compound; symmetry; method; result
SrPbW2S8; I-4; PET-MAD-S 1.6 (machine-learned potential); "shear modulus (VRH average) 13.27 GPa; Young's modulus (Voigt–Reuss–Hill average) 35.81 GPa; elastic stiffness constant C11 60.85 GPa; elastic stiffness constant C12 35.43 GPa; elastic stiffness constant C13 29.38 GPa; elastic stiffness constant C33 50.07 GPa"
Y4PdGa3; Imm2; SevenNet-l3i5 (machine-learned potential); "shear modulus (VRH average) 19.22 GPa; Young's modulus (Voigt–Reuss–Hill average) 52.79 GPa; ν_VRH 0.373; polycrystalline P-wave velocity 4.035 km s⁻¹; polycrystalline transverse sound velocity 1.815 km s⁻¹; Θ_D (elastic) 211.7 K"